Calculated properties

Q: What does DD-r2SCAN give for the point defect Ta_Ga in zinc blende GaAs (F4̄3m, No. 216) (M_tot = 1 μ_B at q = +1, M_tot = 2 μ_B at q = 0) (remark: such values missed their lab check)?
A: The lattice relaxation energy in charge state +1, starting from the relaxed structure of charge state 0 is 0.09 eV, the HR factor, q = +1, starting at the q = 0 geometry is 4.3, the energy of the effective phonon mode at charge +1, 1D configuration coordinate for the +1/0 transition is 20 meV, the lattice relaxation energy in charge state 0, starting from the relaxed structure of charge state +1 is 0.09 eV, the HR factor, q = 0, starting at the q = +1 geometry is 4.3 and the energy of the effective phonon mode at charge 0, 1D configuration coordinate for the +1/0 transition is 20 meV.